## clean 2×1-reconstructed Si(001) with two top layers of Ge, reaction Si2H6(g) → Si2H5* + H* (dissociative adsorption) at the two atoms of one dimer (bare Ge and bare Ge), in-plane supercell area 2.36 nm²
RPBE//r2SCAN+rVV10 results
remark: r2SCAN+rVV10 missed its lab check on barriers
activation energy from the adsorbed state: 0.62 eV
ΔE‡ measured from the infinitely separated reactants: 0.84 eV
ΔE‡_rev: 1.50 eV
overall activation energy, largest rise from any state to a later one: 0.84 eV

## wurtzite gallium mononitride, interstitial oxygen atom (O_i), charge -1, spin 1/2, about Cs symmetry, nucleus: O with 3 Ga at 1.80 to 2.11 Å, part of the defect, 2.1 Å from the atom with the most spin
PBEsol on HSE06 geometries results
remark: this charge is never the stable one; the sign means little, as η is near 1
CQ(¹⁷O): 2.67 MHz

## CH2CNHCH2 adsorbed on Co(0001)
r2SCAN+rVV10//rev-vdW-DF2 results
remark: the same calculation in rev-vdW-DF2 missed its lab check
reaction energy to form it from the gases CH4, NH3 and H2: 3.67 eV

## a single Al adatom at an A step (with a square microfacet) of Cu(111)
transition-state theory on PBEsol with r2SCAN+rVV10's prefactor results
remark: the same calculation in r2SCAN+rVV10 missed its lab check on barriers; only a scale, as the barrier is under 3 kT
terrace hopping rate per path at 25 °C: 5.3e+11 s⁻¹
terrace hopping rate per path at 100 °C: 7.4e+11 s⁻¹
terrace hopping rate per path at 250 °C: 1.1e+12 s⁻¹
terrace hopping rate per path at 400 °C: 1.3e+12 s⁻¹

## reaction H2* → 2 H* on Mo(110) precovered with 2.3 PhEt per nm², 1.75 nm² cell, PhEt: ethylbenzene
rev-vdW-DF2 results
remark: not checked against measurements; it may split as it lands
ΔrE for separately adsorbed species: -0.94 eV

## niobium trialuminide (I4/mmm), randomly placed Al atoms on Nb sites, D0₂₂ structure, 6.2 defects per 100 lattice sites, i.e. 25% of the Nb sublattice, static lattice, directionally averaged
PBEsol + Kubo-Greenwood results
remark: not checked against measurements; may be somewhat high, as the method gives the perfect crystal a resistivity too; the host has few or slow carriers, so it may be off severalfold
electrical resistivity in the T → 0 limit: 227 μΩ cm
ρ_res/c (c = defect concentration): 36 μΩ cm per % of sites

## amorphous phase of In-Ga-Zn-O with 3:2:1 cation stoichiometry, Zn atom (neighbours O at 1.89, 1.96, 1.99 and 2.02 Å; nearest metal In at 2.98 Å), defect-free, melt-quenched sample 2
r2SCAN ΔSCF results
remark: not checked against measurements; a learned potential made the glass
Zn 2p core-level shift (CLS) from the mean Zn binding energy in the pristine film: -0.28 eV

## Gd–Ti co-doped polar o-phase HfO2 (Pca2_1) with Gd on 12.5% and Ti on 6.25% of cation sites, compensated by vacancies on 3.12% of O sites, stress-free boundary conditions, one quasirandom Hf26Gd4Ti2O62 simulation cell, whole-cell polarization switching that swaps polar and spacer layers
DFT-LDA results
remark: not checked against measurements; the polar phase is strongly distorted
ferroelectric switching barrier: 59.3 meV per formula unit
reaction energy of polarization switching, E_final − E_initial, without dopant rearrangement: 57.0 meV per formula unit
half of the polarisation reversal 2P_s along the c-axis: 40.8 μC cm⁻²

## molybdenite (moly disulfide) (P6_3/mmc), carbon–carbon complex (C_S–C_S), 2H polytype, at the measured lattice, charge -2, atom: Mo with 2 C at 2.03 Å and 4 S at 2.39 Å, 2.0 Å from the defect
PBEsol ΔSCF on r2SCAN geometries results
remark: such values missed their lab check, which had only other elements
Mo 3d core-electron binding energy shift (ΔCEBE) relative to the pristine lattice: -1.19 eV

## unsupported 6-cation-layer (100) slab cleaved from ferroelectric o-HfO2 (Pca21), polar axis: c, adsorbed H2O: 4 per face, cell area: 25 Å²
HSE06 on r2SCAN+rVV10 geometries results
remark: not checked against measurements; some molecules are loosely bound and turn easily; sensitive to the arrangement of H
unsigned vacuum potential jump ΔV_vac between opposite faces: 0.01 eV
IP − IP_bare (each from the bulk valence band edge and averaged over both faces): -2.40 eV

## wurtzite Al0.667Mg0.222Ta0.111N, 180° domain wall, (10-10) wall plane, zigzag IDB*, single disorder realization, 216 sites
r2SCAN+rVV10 results
⟨d(Al)⟩ in the domain interior: 1.904 Å
⟨d(Mg)⟩ in the domain interior: 2.059 Å
⟨d(Ta)⟩ in the domain interior: 1.964 Å
average bond length of Al at the domain wall: 1.900 Å
average bond length of Mg at the domain wall: 2.063 Å
average bond length of Ta at the domain wall: 1.947 Å

## gas-phase dissociative ionization e⁻ + AlMe(NHMe) → AlMe + NHMe⁺ (rearranged) + 2 e⁻
r2SCAN-D4//ωB97X-D3(BJ) results
remark: not checked against measurements
minimum energy thermochemically required for the reaction at 0 K: 8.98 eV

## amorphous SiO2 with 4.1 OH/nm², inhibitor layer of isopropanol (bound by iPrOH → C3H7O* + H*, opening a bond of the surface), in-plane cell area 1.45 nm²
r2SCAN+rVV10 results
remark: this method missed its lab check on layers' densities and losses; one more molecule would fit; one patch of a glass that a learned potential made; sensitive to the site; the slab has a lower form; this layer may not form
saturation uptake per unit area, until sites run out or further molecules gain over 0.7 eV less than the first: 1.4 molecules per nm²

## amorphous Al2O3 with 7.2 OH/nm², reaction O-H* + WCl5 → O-WCl4* + HCl at a full inhibitor layer of acetic acid (bound by AcOH + OH* → C2H3O2* + H2O; 5.4 per nm²), 1.11 nm² supercell, gas pressure 10 Pa
transition-state theory on optB88-vdW//r2SCAN+rVV10 results
remark: not checked against measurements; a surface atom is drawn up, over an unknown barrier; an unconfirmed saddle; one patch of a glass that a learned potential made; other bonds change too; the reference layer relaxed to a lower form; the slab has a lower form; with estimated vibrations
Arrhenius activation energy of the reaction from the adsorbed state at 400 °C: 2.78 eV
log10(k/s⁻¹) from the adsorbed state at 400 °C: -6.9
log10 of the reactive uptake coefficient at 400 °C: -15.9

## zero-bias junction of w-GaN(0001) with Si-terminated NiSi2(111) on both sides, abrupt single-domain model, 8 cation planes across the film, NiSi2 (Fm-3m fluorite) lattice-matched to the film by strain
HSE06 band edges on the r2SCAN+rVV10 line-up results
remark: this method missed its lab check; carriers spilled into the film in r2SCAN+rVV10, so barriers and fields reflect a pinned band edge, not the interface; in GaN, electron barriers came out too high and hole barriers too low
EC − EF at the interface that the polarisation points away from: 0.17 eV
electron injection barrier at the electrode to which the polarization points: 1.32 eV
p-type Schottky barrier with polarisation pointing away from the interface: 3.07 eV
depth of the valence-band maximum below the electrode Fermi level (P toward the interface): 1.92 eV

## vacancy-compensated Mg-doped Pca2₁ ZrO2, Mg on 3.12% of cation sites and vacancies on 1.56% of O sites, on a (111) polar-phase template at 0% epitaxial strain, in its own energetically favored orientation, one Zr31MgO63 quasirandom configuration
HSE06 on r2SCAN+rVV10 geometries results
remark: not checked against measurements
highest occupied energy level vs. that of the ferroelectric Pca2_1 film, aligned on the anions: 0.00 eV
conduction band edge relative to that of the polar Pca21 film, with levels aligned at the anions: 0.00 eV